TlPb2LaSnSe4S (R3m)
functional: r2SCAN with the gap of HSE06, with independent particles
film's extinction coefficient k at 365 nm: 2.55
film's refractive index n at 365 nm: 4.02

Ir8V3NbSc4Sb8 (C2, no. 5)
functional: r2SCAN with the gap of HSE06, with independent particles
film's extinction coefficient k at 365 nm: 2.37
film's refractive index n at 365 nm: 3.96

Al5Cu2Mn4CrSi6 (P4mm, no. 99)
functional: r2SCAN, with independent particles
film's extinction coefficient k at 365 nm: 2.40
film's refractive index n at 365 nm: 3.80

SrTcO3 (Pnma)
functional: r2SCAN with the gap of HSE06, with independent particles
film's extinction coefficient k at 365 nm: 1.48
film's refractive index n at 365 nm: 3.63